Simulation summary

CuTlRbCl₄ (space group P2₁/m) by r2SCAN+U+rVV10 => net magnetization 0.00 μB/atom
Ca3V2Si4O14 (space group C2/c) by r2SCAN+U => net magnetization 0.00 μB/atom
Co₂CrB₄ (space group Immm) by DFT-r2SCAN => net magnetization 0.00 μB/atom
SrPaCl6 (space group C2/m) by r2SCAN+rVV10 => net magnetization 0.12 μB/atom
AmBeKF₆ (space group P2₁/m) by DFT-r2SCAN => net magnetization 0.00 μB/atom
GdNaTeS (space group R3m) by r2SCAN+rVV10 => net magnetization 0.00 μB/atom
V12Ge3P (space group Pmmm) by DFT-r2SCAN => net magnetization 0.04 μB/atom
BiCeK₂S₄ (space group P2/m) by r2SCAN+rVV10 => net magnetization 0.12 μB/atom
RuAlSr₄O₈ (space group Cmmm) by DFT-r2SCAN => net magnetization 0.00 μB/atom
Pd₂Ba₅Sb (space group I4/mcm) by DFT-r2SCAN => net magnetization 0.05 μB/atom
Co₂SrGeAs (space group I4mm) by DFT-r2SCAN => net magnetization 0.00 μB/atom
Mn7SiO12 (space group I41/acd) by r2SCAN+U => net magnetization 1.45 μB/atom
Co₄Ti₅Mg (space group P4/mmm) by DFT-r2SCAN => net magnetization 0.00 μB/atom
Zr2NbPd9 (space group P4/mmm) by DFT-r2SCAN => net magnetization 0.10 μB/atom
SnRuCoZr (space group F4̄3m) by DFT-r2SCAN => net magnetization 0.00 μB/atom
CaMnGa4 (space group Pmma) by DFT-r2SCAN => net magnetization 0.00 μB/atom